## initially bare Si(100), with buckled dimers (p(2×2)), then modified (added H: 10.2 per nm²), recoil ejection of SiH2 from the surface, kick along the outward normal to the group SiH2 as a whole, which has 2 Si-Si bonds to the surface and whose Si lies 1.27 Å below the highest atom, 1.18 nm² cell at 0 K, one trajectory after a recoil of 6.548 eV
r2SCAN molecular dynamics results
magnetic moment enclosed by the atom-centred spheres of the SiH<sub>2</sub> at a simulation time of 8.41 fs: 0.00 μ_B
magnetic moment enclosed by the atom-centred spheres of the SiH<sub>2</sub> at a simulation time of 18.07 fs: 0.00 μ_B
magnetic moment enclosed by the atom-centred spheres of the SiH<sub>2</sub> at a simulation time of 29.02 fs: 0.00 μ_B
magnetic moment enclosed by the atom-centred spheres of the SiH<sub>2</sub> at a simulation time of 45.3 fs: 0.32 μ_B
magnetic moment enclosed by the atom-centred spheres of the SiH<sub>2</sub> at a simulation time of 73.9 fs: 0.51 μ_B
magnetic moment enclosed by the atom-centred spheres of the SiH<sub>2</sub> at a simulation time of 124.5 fs: 0.64 μ_B